{"formula": "TiN(100) (clean surface)", "case": "C atom (bonded to 3 H and F) of intact adsorbed CH3F, surface coverage 0.86 nm⁻²", "xc": "r2SCAN ΔSCF on r2SCAN+rVV10 geometries", "remark": "its lab check passed, but had no case like this; the hole is probably overscreened in this small cell", "C 1s binding energy (referenced to the Fermi level, calibrated to one measured line) [eV]": 288.22}
{"formula": "reaction Ir(C2H4)2(acac)* → Ir(C2H4)(acac)* + C2H4* on Ir(111) precovered with 15.5 Zn per nm²", "case": "1.61 nm² cell, acac: acetylacetonate", "xc": "RPBE//rev-vdW-DF2", "TS energy vs. gas-phase reactant [eV]": 1.91}
{"formula": "a-GaZnO (Ga:Zn = 2:1)", "case": "Zn atom (bonded to 4 O; 3.68 Å from the defect) at an O vacancy holding one H (charge +1; as H on metal; the missing O was bonded to 3 Ga; nearest metals Ga at 1.6 Å, Ga at 2.2 Å, Ga at 2.7 Å, Zn at 3.2 Å and Ga at 3.5 Å)", "xc": "r2SCAN", "remark": "not checked against measurements; a learned potential made the glass; without the cell's charged background, about 0.2 eV higher per unit of positive charge; with the core hole its sign may differ", "initial-state contribution to the Zn 1s binding energy shift from the average over Zn atoms in the defect-free film [eV]": -0.48, "initial-state chemical shift of the Zn 1s XPS binding energy from the same atom's defect-free value [eV]": -0.27}
{"formula": "gaseous ScCl3(py)⁺", "case": "doublet, cation of: trichloro(pyridine)scandium", "xc": "ωB97X-D3(BJ)", "Sc partial atomic charge (Hirshfeld) [e]": 0.65, "minimum Hirshfeld charge on a single Cl atom [e]": -0.17, "max. Hirshfeld charge on one Cl atom [e]": 0.02, "summed Hirshfeld atomic charges of the pyridine ligand [e]": 0.48, "Hirshfeld ρ_s(Sc)": 0.01, "minimum Cl atomic spin population (Hirshfeld)": 0.00}
{"formula": "amorphous Al2O3 with 7.2 F per nm²", "case": "ligand transfer F* + NbCl5 → Cl* + NbFCl4, which hands Cl to a top Al atom (originally bonded to 2 O and 2 F), 1.11 nm² cell", "xc": "rev-vdW-DF2//r2SCAN+rVV10", "remark": "r2SCAN+rVV10 missed its lab check on barriers; a higher saddle may lie on the way; one patch of a glass that a learned potential made; the surface is metastable, as it has a lower form", "intrinsic barrier from the adsorbed state [eV]": 0.62, "transition-state energy vs. reactants at infinite separation [eV]": -0.53, "reverse barrier from the adsorbed products [eV]": 0.15, "overall activation barrier including product desorption (maximum energy increase from any state to a subsequent one) [eV]": 1.18}
{"formula": "bare β-Ga2O3(010)", "case": "Si atom (in Cl2HSi; bonded to H and 2 Cl, and to O of the surface) of reacted SiHCl3 (split into Cl2HSi (on Ga and O) and Cl (on Ga)), coverage 0.73 per nm²", "xc": "r2SCAN ΔSCF on r2SCAN+rVV10 geometries", "remark": "its lab check passed, but had no case like this; the surface is metastable, as it has a lower form; other products may be lower", "Si 2p3/2 binding energy (referenced to the vacuum level of the adsorbate-free surface, calibrated to one measured line) [eV]": 109.15}
{"formula": "aqueous cleavage of the Si-O bond of Si(C(CH3)3)(CH3)2-OSiH3 (a cluster model of a silylated oxide or low-k film) by F⁻", "case": "with 3 extra explicit water molecules and 1 M etchant, via an associative route", "xc": "PBE0-D3(BJ)/SMD//B3LYP-D4", "remark": "this method missed its lab check", "free energy of activation ΔG_act (25 °C, max. rise from reactants or any prior minimum) [kJ mol⁻¹]": 116.1, "lg(k/s⁻¹) per bond from Eyring theory at 25 °C and c(etchant) = 1 mol/L": -7.6}
{"formula": "gallium dangling bond bonded to three N with Si substituted for the gallium atom, near the interface of Si3N4 on the polar faces of Al0.25Ga0.75N", "case": "0.6 Å into Al0.25Ga0.75N from its metal-face (0001) plane, which forms interface 1 with Si3N4", "xc": "HSE06", "remark": "one site in one model; shallow levels aren't counted; the defect moves or rebonds away from this site", "stable defect charge at E_F − E_V = 0, with E_V that of Al0.25Ga0.75N [e]": 2, "stable charge state for the Fermi level at the Al0.25Ga0.75N conduction band minimum [e]": 0.00}
{"formula": "orthorhombic IrSi", "sg": "Pnma", "case": "Rh_Ir, element-rich limits at μ_i = μ_i(pure element) or where a vacancy formation energy reaches zero, other compounds neglected", "xc": "r2SCAN", "remark": "not checked against measurements", "defect formation energy of dissolved Rh, Ir-rich chemical potentials, bulk Rh reference [eV]": -0.29, "defect formation energy of dissolved Rh, Si-rich chemical potentials, bulk Rh reference [eV]": -1.75}
{"formula": "bare Ru(0001)", "case": "band of the symmetric Ru-C stretch of CH2 bonded to C and three Ru (mixed with the skeletal bend at Ru bonded to C and 9 Ru; one mode per cell) at the reacting site before the step ZnEt* → Zn* + Et* (earlier: ZnEt2 dissociates at its bond to Et), 1.0 nm² cell", "xc": "r2SCAN+rVV10", "mean length of the bonds involved in the stretch [angstrom]": 2.204, "interatomic force constant along the bond axis, from the Cartesian Hessian [eV/Å²]": 3.3, "share of the assigned vibration in the band [%]": 58}
{"formula": "polar orthorhombic (Pca21) HfO2 with Sc on 6.25% of the cation sites and compensating vacancies on 1.56% of the O sites", "case": "clamped to the polar phase's (001) plane at +3% biaxial strain, in its own lowest orientation, one quasi-random Hf30Sc2O63 cell", "xc": "PBEsol", "remark": "not checked against measurements", "short lattice constant of the pseudocubic cell [angstrom]": 4.929, "intermediate edge length of the pseudocubic cell [angstrom]": 5.168, "maximum pseudocubic lattice parameter [angstrom]": 5.378}
{"formula": "the aqueous cleavage of the Si-C bond of SiF3-C6H5 (a cluster model of a low-k film, as made or after a plasma) by water", "case": "3 further explicit waters, in pure water, associative path", "xc": "ωB97M-V/SMD//B3LYP-D4", "remark": "this method missed its lab check", "gas-phase electronic energy component of the Gibbs free energy of activation at 25 °C [kJ mol⁻¹]": 134.7, "solvation contribution to the Gibbs free energy of activation (implicit solvent, 25 °C) [kJ mol⁻¹]": -50.2, "zero-point vibrational energy (ZPVE) contribution to the Gibbs energy of activation at 25 °C [kJ mol⁻¹]": -7.6, "thermal enthalpy component of the free energy barrier at 25 °C [kJ mol⁻¹]": 0.1, "entropic contribution (−TΔS‡) to the Gibbs free energy of activation at 25 °C [kJ mol⁻¹]": 44.3}
{"formula": "amorphous HfF4 (a-HfF4)", "case": "ligand transfer F* + SnCl4 → Cl* + SnFCl3, which hands Cl to a top Hf atom (originally bonded to 6 F), 1.39 nm² surface cell", "xc": "ωB97M-V//r2SCAN+rVV10", "remark": "not checked against measurements; one site of one small amorphous model", "adsorption energy of the reactant in the initial state, negative when bound [eV]": -0.86, "net reaction energy including product desorption, relative to the separated reactants [eV]": 0.53, "reaction energy from the separated reactants to the adsorbed products, before desorption [eV]": -0.51, "energy change on desorption of the gaseous product [eV]": 1.04}
{"formula": "polar orthorhombic (Pca21) ZrO2 with Tm on 6.25% of the cation sites and compensating vacancies on 1.56% of the O sites", "case": "stress-free, one quasi-random Zr30Tm2O63 cell", "xc": "r2SCAN+rVV10", "remark": "not checked against measurements", "average high-frequency dielectric constant ε_∞": 4.97}
{"formula": "amorphous In-Zn oxide (In:Zn = 1:3)", "case": "O atom (bonded to 3 Zn at 1.90 to 1.96 Å), defect-free, quenched sample 6", "xc": "HSE06 on r2SCAN geometries", "remark": "such values missed their lab check; a learned potential made the glass", "¹⁷O quadrupolar coupling constant C_Q [MHz]": -1.96}
{"formula": "Ge", "case": "C_Ge-Bi_Ge complex, spin-polarized, total moment 0 μB at charge state +1 and 1 μB at charge state 0", "xc": "DD-r2SCAN + one-dimensional multiphonon theory with HSE06 coupling", "remark": "from an extrapolated curve; such values missed their lab check badly, and real capture can be far faster", "electron-capture cross section of the +1 charge state at 300 K, direct multiphonon process [cm²]": 4e-14}
{"formula": "reaction Al(CH3)3* → Al(CH3)2* + CH3* on Al/Ni-terminated NiAl(110) precovered with 2.4 dmap per nm²", "case": "1.64 nm² cell, dmap: 1-dimethylamino-2-propoxide", "xc": "harmonic transition-state theory on optB88-vdW//rev-vdW-DF2", "remark": "the same calculation in rev-vdW-DF2 missed its lab check on clean surfaces' barriers; the layer has a lower arrangement that the search missed; the saddle has no imaginary mode on a rigid slab", "lg(k_fwd/s⁻¹) at 200 °C": 6.5, "lg(k_fwd/s⁻¹) at 300 °C": 7.0, "lg(k_fwd/s⁻¹) at 400 °C": 7.4}
{"formula": "reaction Hf(MeCp)2(NH)* → Hf(MeCp)(NH)* + (MeCp)* on Hf/N-terminated HfN(100)", "xc": "harmonic transition-state theory on rev-vdW-DF2", "remark": "this method missed its lab check on barriers; an adsorbate's ring lies on the surface, and has nearly left its metal", "lg(k_fwd/s⁻¹) at 200 °C": 10.3, "lg(k_fwd/s⁻¹) at 300 °C": 10.9, "lg(k_fwd/s⁻¹) at 400 °C": 11.3}
{"formula": "monoclinic HfO2", "sg": "P2_1/c", "case": "W_Hf-Sc_Hf complex, charge +2, spin 1/2, about C1 symmetry, nucleus: Hf with 7 O at 2.04 to 2.25 Å, 2.25 Å from the atom with the most spin", "xc": "HSE06", "remark": "the isotropic part lacks core polarization", "isotropic component of the ¹⁷⁷Hf hyperfine tensor [MHz]": -13.2, "¹⁷⁷Hf dipolar HFC A_dip (A∥ = A_iso + 2A_dip) [MHz]": -0.59}
{"formula": "Ta2AlC", "sg": "P63/mmc", "case": "Fe migration by the vacancy mechanism, on Al's site, paired with a vacancy of Al", "xc": "optB86b-vdW on r2SCAN geometries", "remark": "not checked against measurements", "vacancy–solute binding energy, positive for attraction [eV]": -0.11}
{"formula": "hydroxylated α-cristobalite SiO2(101) (single silanols, 4.9 OH/nm²)", "case": "band of the O-H stretch of weakly hydrogen-bonded OH bonded to Si (the lower in wavenumber of 2 such; 2 modes per cell) at the reacting site before the step O-H* + SiMe2(NMe2)2 → O-SiMe2(NMe2)* + HNMe2, cell area 1.6 nm²", "xc": "r2SCAN+rVV10", "remark": "such values missed their lab check in r2SCAN+rVV10; rough for a hydrogen-bonded group", "anharmonic wavenumber ν̃_anh (Morse approximation) [cm^-1]": 3499}
{"formula": "triclinic ordered GeSe0.75S0.25", "sg": "P-1", "case": "Sn_Se, ordered-alloy cell, site 2i, Ge coordination number 3, mean interatomic distance to these Ge atoms 2.57 Å", "xc": "r2SCAN+rVV10", "shortest Sn–Ge bond length, q = +4 [angstrom]": 2.71, "Sn dopant offset from the lattice site at q = +4 [angstrom]": 1.72, "shortest Sn–Ge bond length, q = +2 [angstrom]": 2.68, "Sn dopant offset from the lattice site at q = +2 [angstrom]": 0.70, "shortest Sn–Ge bond length, q = 0 [angstrom]": 2.69, "Sn dopant offset from the lattice site at q = 0 [angstrom]": 0.19}
{"formula": "V_O defect in the vicinity of the interface between a-Al2O3 and the (11-20) surface of ZnO", "case": "ZnO side of interface 1, depth 2.3 Å, 4 Zn first neighbours", "xc": "TASK", "remark": "one site in one model; a metastable level in HSE06; the same calculation in HSE06 missed its lab check", "thermodynamic charge transition level ε(+2/+1) referenced to the ZnO valence band maximum [eV]": 1.51, "thermodynamic charge transition level ε(+1/0) referenced to the ZnO valence band maximum [eV]": 0.86}
{"formula": "Ga on As's site near the interface of pseudomorphic In0.5Ga0.5As on InP(001)", "case": "6.7 Å into the In0.5Ga0.5As from interface 1, at a site bonded to 2 Ga + 2 In", "xc": "HSE06", "remark": "one site in one model; shallow levels aren't counted", "stable defect charge at E_F − E_V = 0, with E_V that of In0.5Ga0.5As [e]": 0.00, "stable charge state for the Fermi level at the In0.5Ga0.5As conduction band minimum [e]": -1}